{"formula": "a single Ta adatom on Rh(110)", "xc": "transition-state theory on RPBE with PBEsol's prefactor", "remark": "the same calculation in r2SCAN+rVV10 missed its lab check on barriers; the adatom is metastable, as it's lower once it enters or rearranges the surface", "rate per path of hopping in the easiest direction (25 °C) [s⁻¹]": 9.3e+06, "rate per path of hopping in the easiest direction (100 °C) [s⁻¹]": 1e+08, "rate per path of hopping in the easiest direction (250 °C) [s⁻¹]": 1.6e+09, "rate per path of hopping in the easiest direction (400 °C) [s⁻¹]": 7.6e+09}
{"formula": "single Co adatom on the Ru_0.75Au_0.25 top layer of Ru(0001)", "xc": "transition-state theory on r2SCAN+rVV10", "remark": "not checked against measurements; the slab's magnetism may be an artefact; the added element's arrangement is assumed", "rate per path of hopping in the easiest direction (25 °C) [s⁻¹]": 1500, "rate per path of hopping in the easiest direction (100 °C) [s⁻¹]": 110000, "rate per path of hopping in the easiest direction (250 °C) [s⁻¹]": 1.5e+07, "rate per path of hopping in the easiest direction (400 °C) [s⁻¹]": 2.2e+08}
{"formula": "single Al atom adsorbed on the Pt(111) surface at a biaxial tensile strain of 3%", "xc": "transition-state theory on PBEsol", "remark": "not checked against measurements", "rate per path of hopping in the easiest direction (25 °C) [s⁻¹]": 1.3e+08, "rate per path of hopping in the easiest direction (100 °C) [s⁻¹]": 1.1e+09, "rate per path of hopping in the easiest direction (250 °C) [s⁻¹]": 1.2e+10, "rate per path of hopping in the easiest direction (400 °C) [s⁻¹]": 4.8e+10}
{"formula": "lone N ad-atom on Mo(211)", "xc": "transition-state theory on r2SCAN+rVV10", "remark": "this method missed its lab check on barriers; the slab's magnetism may be an artefact", "rate per path of hopping in the easiest direction (25 °C) [s⁻¹]": 100, "rate per path of hopping in the easiest direction (100 °C) [s⁻¹]": 16000, "rate per path of hopping in the easiest direction (250 °C) [s⁻¹]": 5.4e+06, "rate per path of hopping in the easiest direction (400 °C) [s⁻¹]": 1.3e+08}